Relaxed structures from a DFT study of Rh on Ir's site at the 1/2⟨110⟩ edge dislocation in Ir (Fm-3m)

They can include metastable forms and reference structures, such as a clean host or a free molecule. Learned potentials proposed many of the starting structures, and made any amorphous part.

The defect in the dipole's cell (Ir743Rh), relaxed in PBEsol with the first 502 atoms held:
744
Lattice="42.242 0 0 0.0701 26.5451 2.3458 0 0 9.383" pbc="T T T"
Ir 19.674 1.133 0.743
Ir 2.668 1.22 0.73
Ir 16.853 1.278 0.72
Ir 5.489 1.352 0.706
Ir 8.315 1.439 0.677
Ir 11.181 1.449 0.669
Ir 14.026 1.4 0.69
Ir 28.224 7.383 0.734
Ir 25.526 7.457 0.736
Ir 22.84 7.565 0.741
Ir 41.702 7.654 0.747
Ir 30.897 0.72 0.81
Ir 33.708 0.748 0.805
Ir 28.086 0.762 0.802
Ir 36.507 0.834 0.788
Ir 25.286 0.861 0.784
Ir 22.484 0.992 0.763
Ir 39.303 0.955 0.769
Ir 42.103 1.085 0.75
Ir 20.177 7.7 0.76
Ir 2.107 7.796 0.775
Ir 17.555 7.863 0.803
Ir 4.707 7.96 0.83
Ir 7.276 8.044 0.896
Ir 9.841 8.022 0.949
Ir 12.414 8.031 0.931
Ir 14.977 8.009 0.867
Ir 6.8 3.602 1.431
Ir 9.733 3.622 1.377
Ir 12.665 3.618 1.392
Ir 26.747 3.003 1.547
Ir 23.969 3.109 1.533
Ir 37.836 3.08 1.538
Ir 21.181 3.238 1.515
Ir 40.616 3.198 1.523
Ir 1.162 3.329 1.503
Ir 18.383 3.382 1.49
Ir 3.962 3.468 1.474
Ir 15.565 3.534 1.456
Ir 24.257 9.728 1.515
Ir 21.604 9.854 1.529
Ir 21.813 16.566 1.547
Ir 29.52 2.937 1.554
Ir 32.292 2.931 1.555
Ir 35.063 2.984 1.55
Ir 18.97 10.005 1.554
Ir 3.313 10.1 1.57
Ir 5.931 10.223 1.606
Ir 13.737 10.248 1.623
Ir 16.351 10.158 1.589
Ir 8.541 10.271 1.633
Ir 11.137 10.272 1.638
Ir 19.172 16.71 1.567
Ir 16.514 16.827 1.579
Ir 5.818 16.881 1.584
Ir 8.494 16.936 1.588
Ir 11.169 16.945 1.59
Ir 13.844 16.908 1.586
Ir 8.284 5.759 2.011
Ir 11.192 5.761 1.983
Ir 14.15 5.728 2.069
Ir 17.116 5.632 2.23
Ir 5.264 5.703 2.182
Ir 30.916 5.138 2.314
Ir 25.435 5.249 2.306
Ir 28.178 5.171 2.312
Ir 33.652 5.159 2.313
Ir 36.393 5.227 2.308
Ir 39.138 5.327 2.3
Ir 22.684 5.359 2.296
Ir 41.892 5.447 2.288
Ir 19.923 5.49 2.277
Ir 2.424 5.579 2.26
Ir 22.99 12.017 2.301
Ir 20.355 12.164 2.323
Ir 23.235 18.714 2.306
Ir 20.597 18.867 2.339
Ir 21.048 25.434 2.341
Ir 40.864 25.39 2.347
Ir 1.424 25.523 2.329
Ir 4.221 25.648 2.309
Ir 18.241 25.573 2.321
Ir 7.017 25.749 2.291
Ir 15.44 25.696 2.301
Ir 9.823 25.798 2.282
Ir 12.638 25.779 2.285
Ir 17.726 12.317 2.352
Ir 4.569 12.395 2.368
Ir 15.094 12.433 2.383
Ir 7.204 12.476 2.398
Ir 9.835 12.503 2.415
Ir 12.462 12.49 2.409
Ir 17.926 18.993 2.353
Ir 4.428 19.056 2.357
Ir 7.128 19.131 2.358
Ir 15.235 19.091 2.356
Ir 9.832 19.166 2.358
Ir 12.534 19.152 2.358
Ir 26.69 25.154 2.39
Ir 23.864 25.29 2.364
Ir 6.901 1.404 3.036
Ir 12.611 1.437 3.022
Ir 9.741 1.451 3.015
Ir 26.686 0.806 3.139
Ir 35.109 0.785 3.143
Ir 23.885 0.924 3.119
Ir 37.904 0.892 3.124
Ir 40.702 1.019 3.105
Ir 21.08 1.062 3.099
Ir 1.263 1.153 3.086
Ir 18.266 1.205 3.077
Ir 4.078 1.289 3.065
Ir 15.44 1.345 3.052
Ir 26.874 7.415 3.08
Ir 24.181 7.507 3.083
Ir 21.505 7.63 3.094
Ir 0.788 7.722 3.104
Ir 18.86 7.777 3.123
Ir 3.413 7.877 3.145
Ir 21.742 14.33 3.109
Ir 19.109 14.479 3.132
Ir 16.465 14.604 3.149
Ir 19.435 21.139 3.143
Ir 2.979 21.211 3.135
Ir 5.723 21.307 3.128
Ir 13.938 21.339 3.125
Ir 16.682 21.254 3.132
Ir 8.463 21.368 3.123
Ir 11.2 21.38 3.123
Ir 29.49 0.733 3.153
Ir 32.305 0.725 3.155
Ir 16.264 7.949 3.179
Ir 5.994 8.019 3.209
Ir 13.695 8.034 3.247
Ir 5.849 14.661 3.157
Ir 8.505 14.715 3.168
Ir 11.159 14.723 3.171
Ir 13.813 14.687 3.163
Ir 25.017 20.865 3.222
Ir 22.2 21.005 3.166
Ir 8.557 8.041 3.273
Ir 11.129 8.018 3.297
Ir 8.262 3.624 3.741
Ir 11.193 3.619 3.722
Ir 19.783 3.308 3.849
Ir 2.56 3.398 3.836
Ir 5.374 3.54 3.803
Ir 16.979 3.456 3.82
Ir 14.134 3.597 3.773
Ir 30.906 2.926 3.9
Ir 28.134 2.964 3.897
Ir 33.677 2.951 3.899
Ir 36.449 3.028 3.89
Ir 25.36 3.052 3.886
Ir 39.225 3.137 3.877
Ir 22.576 3.172 3.871
Ir 42.009 3.262 3.859
Ir 25.59 9.676 3.856
Ir 22.928 9.787 3.867
Ir 20.285 9.927 3.886
Ir 2.001 10.024 3.9
Ir 17.659 10.085 3.916
Ir 4.623 10.17 3.934
Ir 23.126 16.487 3.878
Ir 20.495 16.641 3.904
Ir 4.482 16.838 3.927
Ir 17.845 16.773 3.92
Ir 7.156 16.914 3.933
Ir 9.832 16.946 3.935
Ir 12.507 16.933 3.934
Ir 15.18 16.873 3.929
Ir 1.507 23.342 3.911
Ir 20.944 23.258 3.926
Ir 18.154 23.39 3.906
Ir 4.286 23.459 3.897
Ir 7.058 23.548 3.886
Ir 15.374 23.501 3.892
Ir 9.83 23.593 3.882
Ir 12.601 23.575 3.884
Ir 15.043 10.213 3.953
Ir 7.238 10.257 3.968
Ir 9.84 10.274 3.984
Ir 12.435 10.265 3.979
Ir 23.743 23.113 3.952
Ir 9.744 5.763 4.33
Ir 6.777 5.737 4.43
Ir 12.648 5.752 4.35
Ir 15.676 5.691 4.517
Ir 24.061 5.301 4.647
Ir 37.765 5.274 4.65
Ir 21.305 5.423 4.634
Ir 40.514 5.385 4.641
Ir 1.031 5.513 4.623
Ir 3.833 5.646 4.58
Ir 18.526 5.561 4.604
Ir 24.311 11.953 4.638
Ir 5.619 25.703 4.646
Ir 14.04 25.745 4.637
Ir 8.418 25.781 4.63
Ir 11.232 25.798 4.628
Ir 29.547 5.148 4.66
Ir 32.284 5.142 4.66
Ir 26.807 5.205 4.655
Ir 35.022 5.188 4.657
Ir 21.671 12.089 4.657
Ir 19.04 12.241 4.683
Ir 3.253 12.332 4.699
Ir 5.886 12.443 4.729
Ir 16.41 12.382 4.713
Ir 13.778 12.468 4.744
Ir 21.922 18.794 4.672
Ir 19.265 18.933 4.693
Ir 16.582 19.046 4.701
Ir 5.777 19.098 4.703
Ir 13.885 19.127 4.703
Ir 8.48 19.154 4.704
Ir 11.183 19.165 4.704
Ir 25.277 25.217 4.721
Ir 22.454 25.363 4.698
Ir 19.644 25.504 4.677
Ir 42.266 25.457 4.684
Ir 2.823 25.587 4.665
Ir 16.84 25.638 4.656
Ir 8.52 12.495 4.755
Ir 11.148 12.501 4.761
Ir 28.104 25.104 4.752
Ir 19.675 1.132 5.434
Ir 42.103 1.085 5.442
Ir 2.668 1.22 5.422
Ir 16.853 1.279 5.411
Ir 5.489 1.353 5.398
Ir 8.315 1.439 5.369
Ir 11.181 1.449 5.36
Ir 14.027 1.4 5.381
Ir 28.224 7.383 5.425
Ir 25.526 7.457 5.427
Ir 22.84 7.565 5.433
Ir 41.702 7.653 5.439
Ir 23.057 14.252 5.441
Ir 30.897 0.719 5.501
Ir 33.708 0.748 5.496
Ir 28.086 0.762 5.494
Ir 36.507 0.834 5.479
Ir 25.286 0.861 5.475
Ir 22.484 0.992 5.455
Ir 39.303 0.955 5.46
Ir 20.177 7.7 5.451
Ir 2.107 7.796 5.467
Ir 17.555 7.863 5.494
Ir 4.706 7.96 5.521
Ir 20.427 14.406 5.467
Ir 17.789 14.546 5.487
Ir 4.521 14.617 5.497
Ir 7.177 14.694 5.509
Ir 9.832 14.725 5.517
Ir 12.485 14.711 5.514
Ir 15.139 14.652 5.502
Ir 23.603 20.935 5.532
Ir 20.814 21.075 5.497
Ir 18.057 21.2 5.483
Ir 4.352 21.263 5.477
Ir 7.094 21.343 5.471
Ir 15.309 21.3 5.474
Ir 9.832 21.38 5.468
Ir 12.568 21.366 5.469
Ir 7.276 8.044 5.588
Ir 9.841 8.022 5.641
Ir 12.414 8.031 5.622
Ir 14.977 8.009 5.559
Ir 15.564 3.534 6.148
Ir 6.8 3.602 6.122
Ir 9.733 3.622 6.068
Ir 12.665 3.618 6.084
Ir 29.52 2.937 6.245
Ir 32.292 2.931 6.246
Ir 26.747 3.003 6.238
Ir 35.063 2.984 6.241
Ir 23.969 3.109 6.225
Ir 37.836 3.08 6.229
Ir 21.181 3.238 6.207
Ir 40.616 3.198 6.214
Ir 1.162 3.329 6.194
Ir 18.384 3.381 6.181
Ir 3.962 3.468 6.166
Ir 24.257 9.728 6.206
Ir 21.604 9.854 6.221
Ir 18.97 10.005 6.245
Ir 21.813 16.566 6.238
Ir 2.897 23.403 6.249
Ir 16.763 23.449 6.244
Ir 5.673 23.508 6.236
Ir 13.988 23.544 6.232
Ir 8.444 23.577 6.229
Ir 11.215 23.592 6.228
Ir 3.313 10.1 6.262
Ir 5.931 10.223 6.298
Ir 13.737 10.248 6.314
Ir 16.351 10.158 6.28
Ir 8.541 10.271 6.324
Ir 11.137 10.272 6.33
Ir 19.172 16.71 6.259
Ir 16.514 16.827 6.271
Ir 5.818 16.881 6.276
Ir 8.494 16.936 6.28
Ir 11.169 16.945 6.281
Ir 13.844 16.908 6.277
Ir 25.15 23.037 6.315
Ir 22.343 23.187 6.283
Ir 19.548 23.326 6.261
Ir 8.284 5.759 6.702
Ir 11.192 5.761 6.675
Ir 14.15 5.728 6.76
Ir 17.116 5.632 6.922
Ir 5.264 5.703 6.873
Ir 30.916 5.138 7.006
Ir 25.435 5.249 6.998
Ir 28.178 5.17 7.004
Ir 33.652 5.159 7.005
Ir 36.393 5.227 7
Ir 39.138 5.327 6.992
Ir 22.684 5.359 6.987
Ir 41.892 5.447 6.98
Ir 19.923 5.49 6.968
Ir 2.424 5.579 6.952
Ir 22.99 12.017 6.993
Ir 20.355 12.164 7.015
Ir 17.726 12.317 7.043
Ir 23.235 18.714 6.997
Ir 20.597 18.867 7.031
Ir 17.926 18.993 7.044
Ir 4.428 19.056 7.048
Ir 7.128 19.131 7.049
Ir 15.235 19.091 7.048
Ir 9.832 19.166 7.05
Ir 12.534 19.152 7.049
Ir 21.048 25.434 7.033
Ir 40.864 25.39 7.039
Ir 1.424 25.523 7.02
Ir 4.221 25.648 7.001
Ir 18.241 25.573 7.013
Ir 7.017 25.749 6.983
Ir 15.441 25.696 6.992
Ir 9.823 25.798 6.973
Ir 12.638 25.779 6.977
Ir 4.569 12.395 7.059
Ir 15.094 12.433 7.075
Ir 7.204 12.476 7.089
Ir 9.835 12.503 7.106
Ir 12.462 12.49 7.101
Ir 26.691 25.154 7.082
Ir 23.864 25.29 7.055
Ir 15.44 1.345 7.743
Ir 6.901 1.405 7.728
Ir 12.611 1.437 7.714
Ir 9.741 1.451 7.706
Ir 29.49 0.733 7.845
Ir 32.305 0.726 7.846
Ir 26.686 0.806 7.831
Ir 35.109 0.785 7.834
Ir 23.885 0.924 7.811
Ir 37.904 0.892 7.816
Ir 40.702 1.019 7.797
Ir 21.08 1.062 7.791
Ir 1.264 1.153 7.778
Ir 18.266 1.205 7.769
Ir 4.078 1.289 7.756
Ir 26.874 7.415 7.772
Ir 24.181 7.507 7.775
Ir 21.505 7.63 7.786
Ir 0.788 7.722 7.796
Ir 18.86 7.777 7.815
Ir 3.413 7.877 7.837
Ir 21.742 14.33 7.801
Ir 19.109 14.479 7.824
Ir 16.465 14.604 7.841
Ir 5.849 14.661 7.849
Ir 19.435 21.139 7.835
Ir 2.979 21.211 7.827
Ir 5.723 21.307 7.819
Ir 13.938 21.339 7.817
Ir 16.682 21.254 7.824
Ir 8.463 21.368 7.815
Ir 11.2 21.38 7.814
Ir 16.264 7.949 7.87
Ir 5.994 8.019 7.9
Ir 13.695 8.034 7.938
Ir 8.505 14.715 7.86
Ir 11.159 14.723 7.863
Ir 13.813 14.687 7.855
Ir 25.017 20.865 7.913
Ir 22.2 21.005 7.857
Ir 8.558 8.041 7.964
Ir 11.129 8.018 7.988
Ir 8.262 3.625 8.433
Ir 11.194 3.619 8.413
Ir 19.783 3.308 8.541
Ir 2.56 3.398 8.527
Ir 5.374 3.54 8.494
Ir 16.979 3.456 8.511
Ir 14.134 3.597 8.465
Ir 25.59 9.676 8.547
Ir 30.906 2.926 8.592
Ir 28.134 2.964 8.589
Ir 33.677 2.951 8.591
Ir 36.449 3.028 8.582
Ir 25.359 3.052 8.578
Ir 39.225 3.137 8.568
Ir 22.576 3.172 8.562
Ir 42.009 3.262 8.551
Ir 22.928 9.787 8.558
Ir 20.285 9.927 8.577
Ir 2.001 10.024 8.591
Ir 17.659 10.085 8.608
Ir 4.623 10.17 8.625
Ir 15.043 10.213 8.644
Ir 23.126 16.487 8.569
Ir 20.495 16.641 8.596
Ir 4.482 16.838 8.619
Ir 17.845 16.773 8.612
Ir 7.156 16.914 8.624
Ir 9.832 16.946 8.627
Ir 12.507 16.933 8.625
Ir 15.18 16.873 8.62
Ir 23.743 23.113 8.644
Ir 1.507 23.342 8.603
Ir 20.944 23.258 8.617
Ir 18.154 23.39 8.598
Ir 4.286 23.459 8.588
Ir 7.058 23.548 8.577
Ir 15.374 23.501 8.583
Ir 9.83 23.593 8.574
Ir 12.601 23.575 8.575
Ir 7.238 10.257 8.659
Ir 9.84 10.274 8.675
Ir 12.435 10.265 8.671
Ir 9.744 5.764 9.022
Ir 12.648 5.752 9.041
Ir 6.776 5.737 9.122
Ir 15.676 5.691 9.209
Ir 26.807 5.205 9.347
Ir 35.022 5.188 9.348
Ir 24.061 5.301 9.339
Ir 37.765 5.274 9.342
Ir 21.305 5.423 9.326
Ir 40.515 5.385 9.332
Ir 1.031 5.513 9.315
Ir 3.833 5.646 9.271
Ir 18.526 5.561 9.295
Ir 24.311 11.953 9.33
Ir 21.671 12.089 9.349
Ir 16.84 25.638 9.348
Ir 5.619 25.703 9.337
Ir 14.04 25.745 9.329
Ir 8.418 25.781 9.322
Ir 11.232 25.798 9.319
Ir 29.547 5.148 9.351
Ir 32.284 5.142 9.352
Ir 19.04 12.241 9.374
Ir 3.253 12.332 9.39
Ir 5.886 12.443 9.421
Ir 16.41 12.382 9.404
Ir 8.52 12.495 9.446
Ir 13.777 12.468 9.436
Ir 21.922 18.794 9.363
Ir 19.265 18.933 9.385
Ir 16.582 19.046 9.392
Ir 5.777 19.098 9.395
Ir 13.885 19.127 9.395
Ir 8.48 19.154 9.395
Ir 11.183 19.165 9.395
Ir 28.104 25.105 9.444
Ir 25.277 25.217 9.413
Ir 22.454 25.363 9.389
Ir 19.644 25.504 9.369
Ir 42.266 25.457 9.375
Ir 2.823 25.587 9.356
Ir 11.148 12.501 9.452
Ir 23.057 14.252 10.132
Ir 20.427 14.406 10.159
Ir 17.789 14.546 10.179
Ir 4.521 14.617 10.188
Ir 7.177 14.694 10.201
Ir 9.832 14.725 10.209
Ir 12.485 14.711 10.206
Ir 15.139 14.652 10.194
Ir 23.603 20.935 10.224
Ir 20.814 21.075 10.189
Ir 18.057 21.2 10.175
Ir 4.352 21.263 10.168
Ir 7.094 21.343 10.162
Ir 15.309 21.3 10.166
Ir 9.832 21.38 10.16
Ir 12.568 21.366 10.161
Ir 2.897 23.403 10.941
Ir 16.763 23.449 10.936
Ir 5.673 23.508 10.928
Ir 13.988 23.544 10.924
Ir 8.444 23.577 10.92
Ir 11.215 23.592 10.92
Ir 25.15 23.037 11.006
Ir 22.343 23.187 10.975
Ir 19.548 23.326 10.952
Ir 30.926 7.353 0.733
Ir 33.63 7.372 0.733
Ir 36.332 7.435 0.734
Ir 39.026 7.533 0.736
Ir 26.925 9.634 1.507
Ir 29.598 9.582 1.503
Ir 32.273 9.576 1.502
Ir 34.949 9.616 1.505
Ir 37.621 9.698 1.511
Ir 40.283 9.813 1.522
Ir 0.685 9.95 1.541
Ir 32.257 16.247 1.454
Ir 27.054 16.293 1.478
Ir 29.662 16.252 1.456
Rh 34.858 16.27 1.474
Ir 24.436 16.409 1.514
Ir 37.468 16.373 1.51
Ir 40.091 16.521 1.542
Ir 0.49 16.664 1.564
Ir 3.149 16.787 1.577
Ir 30.961 18.503 2.137
Ir 25.826 18.547 2.246
Ir 28.393 18.484 2.179
Ir 33.536 18.475 2.17
Ir 36.09 18.517 2.24
Ir 28.289 11.823 2.272
Ir 30.943 11.795 2.265
Ir 33.597 11.811 2.27
Ir 25.636 11.898 2.285
Ir 36.253 11.873 2.282
Ir 38.903 11.98 2.296
Ir 41.544 12.115 2.315
Ir 1.936 12.261 2.339
Ir 38.678 18.671 2.301
Ir 41.311 18.822 2.337
Ir 1.738 18.95 2.353
Ir 29.524 25.076 2.417
Ir 32.395 25.071 2.42
Ir 35.229 25.131 2.395
Ir 38.052 25.253 2.368
Ir 29.637 14.025 3.025
Ir 32.266 14.023 3.021
Ir 27.005 14.073 3.048
Ir 34.894 14.05 3.046
Ir 29.575 7.362 3.079
Ir 32.278 7.357 3.079
Ir 34.981 7.399 3.079
Ir 37.68 7.48 3.08
Ir 40.367 7.59 3.086
Ir 37.525 14.147 3.072
Ir 24.372 14.179 3.079
Ir 40.16 14.284 3.103
Ir 0.553 14.43 3.125
Ir 3.196 14.561 3.143
Ir 0.226 21.094 3.146
Ir 36.883 20.829 3.229
Ir 39.701 20.964 3.17
Ir 28.017 20.781 3.395
Ir 33.866 20.767 3.409
Ir 30.951 20.757 3.454
Ir 30.936 9.573 3.847
Ir 33.611 9.59 3.849
Ir 30.957 16.248 3.799
Ir 25.745 16.341 3.841
Ir 28.357 16.265 3.81
Ir 33.554 16.251 3.808
Ir 36.163 16.312 3.837
Ir 28.261 9.602 3.85
Ir 36.286 9.652 3.854
Ir 38.954 9.752 3.861
Ir 41.608 9.879 3.876
Ir 38.781 16.446 3.873
Ir 41.412 16.595 3.9
Ir 1.818 16.728 3.917
Ir 40.962 23.214 3.93
Ir 35.337 22.933 3.994
Ir 26.569 22.961 3.988
Ir 38.164 23.074 3.957
Ir 29.488 22.9 4.052
Ir 32.412 22.897 4.057
Ir 29.674 18.494 4.497
Ir 32.247 18.493 4.491
Ir 34.81 18.477 4.548
Ir 29.616 11.803 4.613
Ir 32.269 11.797 4.612
Ir 34.925 11.838 4.621
Ir 26.962 11.855 4.624
Ir 37.58 11.921 4.634
Ir 27.11 18.499 4.558
Ir 24.536 18.626 4.624
Ir 37.381 18.586 4.618
Ir 40.225 12.045 4.651
Ir 0.62 12.188 4.672
Ir 39.99 18.75 4.668
Ir 0.401 18.889 4.692
Ir 3.081 19.006 4.701
Ir 36.641 25.187 4.726
Ir 39.46 25.323 4.703
Ir 30.958 25.07 4.769
Ir 33.817 25.09 4.755
Ir 30.926 7.353 5.425
Ir 33.63 7.372 5.425
Ir 36.332 7.436 5.425
Ir 39.026 7.532 5.428
Ir 28.321 14.043 5.38
Ir 30.949 14.017 5.366
Ir 33.578 14.03 5.377
Ir 25.688 14.118 5.41
Ir 36.211 14.092 5.405
Ir 38.845 14.211 5.434
Ir 41.477 14.357 5.46
Ir 1.874 14.498 5.481
Ir 38.296 20.897 5.538
Ir 41.089 21.03 5.5
Ir 1.604 21.155 5.486
Ir 26.485 20.815 5.643
Ir 35.396 20.791 5.662
Ir 29.5 20.763 5.789
Ir 32.399 20.757 5.793
Ir 32.254 16.246 6.145
Ir 29.658 16.252 6.147
Ir 26.924 9.633 6.198
Ir 29.598 9.582 6.194
Ir 32.273 9.576 6.193
Ir 34.949 9.617 6.196
Ir 37.621 9.698 6.203
Ir 40.283 9.813 6.214
Ir 0.685 9.95 6.232
Ir 27.052 16.293 6.169
Ir 34.857 16.273 6.166
Ir 24.437 16.409 6.206
Ir 37.47 16.371 6.201
Ir 40.095 16.521 6.233
Ir 0.491 16.664 6.256
Ir 3.148 16.787 6.269
Ir 36.757 23.004 6.319
Ir 39.565 23.145 6.287
Ir 0.115 23.28 6.266
Ir 28.011 22.911 6.367
Ir 30.953 22.9 6.408
Ir 33.89 22.898 6.374
Ir 30.96 18.503 6.828
Ir 25.825 18.547 6.938
Ir 28.392 18.484 6.871
Ir 33.529 18.475 6.866
Ir 36.094 18.517 6.931
Ir 28.289 11.823 6.963
Ir 30.943 11.795 6.956
Ir 33.597 11.811 6.962
Ir 25.635 11.898 6.976
Ir 36.253 11.873 6.974
Ir 38.903 11.98 6.988
Ir 41.544 12.115 7.006
Ir 1.936 12.261 7.031
Ir 38.679 18.672 6.993
Ir 41.312 18.822 7.029
Ir 1.738 18.95 7.044
Ir 29.523 25.076 7.109
Ir 32.396 25.07 7.111
Ir 35.229 25.131 7.087
Ir 38.052 25.254 7.059
Ir 29.636 14.025 7.717
Ir 32.263 14.019 7.715
Ir 27.004 14.073 7.739
Ir 34.894 14.056 7.739
Ir 29.575 7.362 7.77
Ir 32.278 7.357 7.77
Ir 34.981 7.399 7.771
Ir 37.68 7.481 7.772
Ir 40.367 7.59 7.777
Ir 37.528 14.145 7.767
Ir 24.372 14.179 7.771
Ir 40.161 14.284 7.794
Ir 0.554 14.43 7.817
Ir 3.196 14.561 7.835
Ir 0.226 21.094 7.837
Ir 36.878 20.833 7.925
Ir 39.701 20.963 7.861
Ir 28.017 20.781 8.087
Ir 30.949 20.756 8.147
Ir 33.877 20.766 8.098
Ir 28.261 9.602 8.542
Ir 30.936 9.575 8.539
Ir 33.611 9.59 8.54
Ir 36.286 9.652 8.545
Ir 30.956 16.247 8.488
Ir 25.745 16.341 8.533
Ir 28.357 16.264 8.501
Ir 33.553 16.253 8.499
Ir 36.162 16.313 8.527
Ir 38.953 9.754 8.553
Ir 41.607 9.879 8.567
Ir 38.781 16.445 8.563
Ir 41.412 16.594 8.592
Ir 1.818 16.728 8.609
Ir 38.165 23.075 8.648
Ir 40.962 23.214 8.621
Ir 29.486 22.901 8.744
Ir 32.417 22.894 8.747
Ir 35.338 22.937 8.687
Ir 26.57 22.961 8.68
Ir 27.11 18.498 9.249
Ir 29.674 18.495 9.188
Ir 32.248 18.485 9.188
Ir 34.808 18.482 9.241
Ir 29.616 11.803 9.305
Ir 32.27 11.799 9.304
Ir 34.925 11.835 9.313
Ir 26.962 11.855 9.315
Ir 37.578 11.924 9.327
Ir 40.225 12.045 9.342
Ir 24.536 18.626 9.316
Ir 37.379 18.582 9.312
Ir 0.62 12.188 9.363
Ir 39.989 18.75 9.36
Ir 0.401 18.888 9.384
Ir 3.081 19.006 9.393
Ir 33.816 25.09 9.447
Ir 36.641 25.188 9.417
Ir 39.46 25.323 9.394
Ir 30.959 25.069 9.46
Ir 28.321 14.043 10.071
Ir 30.95 14.019 10.059
Ir 33.578 14.029 10.069
Ir 25.688 14.119 10.101
Ir 36.211 14.091 10.097
Ir 38.843 14.213 10.126
Ir 41.477 14.358 10.152
Ir 1.873 14.498 10.172
Ir 38.297 20.895 10.228
Ir 41.089 21.029 10.192
Ir 1.604 21.155 10.177
Ir 26.485 20.815 10.334
Ir 35.388 20.792 10.359
Ir 29.5 20.764 10.48
Ir 32.4 20.756 10.481
Ir 36.757 23.003 11.01
Ir 39.565 23.145 10.979
Ir 0.115 23.28 10.957
Ir 28.011 22.911 11.059
Ir 30.954 22.9 11.098
Ir 33.887 22.9 11.067
